Computed values

[HISS] orthorhombic Zn3Ir2Ca3 (Cmcm), (001)-oriented surface, 22.2 Å film: near-Fermi-level density of states (DOS, window half-width ≈ 0.2 eV) = 0.243 states/eV per atom
[r²SCAN] Ni2ZrSi, (10-10)-oriented film, about 10 Å thick (on the ordered crystal's own axes): near-Fermi-level density of states (DOS, window half-width ≈ 0.2 eV) = 0.729 states/eV per atom
[r²SCAN] orthorhombic Zr3As2 (Pnma), (001)-oriented surface, 10.1 Å film: near-Fermi-level density of states (DOS, window half-width ≈ 0.2 eV) = 0.699 states/eV per atom
[r2SCAN+SOC] monoclinic ZnAgPd3 (C2/m), (001)-oriented surface, 7.0 Å film: near-Fermi-level density of states (DOS, window half-width ≈ 0.2 eV) = 0.416 states/eV per atom
[r²SCAN] CuRu, (11-20)-oriented film, about 8 Å thick, with Ir for the outermost Ru: near-Fermi-level density of states (DOS, window half-width ≈ 0.2 eV) = 1.139 states/eV per atom
[LDA] trigonal In2Ti6N (P-3m1), (10-10)-oriented surface, 10.2 Å film: near-Fermi-level density of states (DOS, window half-width ≈ 0.2 eV) = 1.490 states/eV per atom
[GGA-PBEsol] Hf6MnZn5 (Immm), (001) surface, 13.7 Å film: near-Fermi-level density of states (DOS, window half-width ≈ 0.2 eV) = 0.741 states/eV per atom
[HSEsol] Ag3CuAl2 (P4mm), (110) surface, 4.3 Å film (remark: doubtful): near-Fermi-level density of states (DOS, window half-width ≈ 0.2 eV) = 0.339 states/eV per atom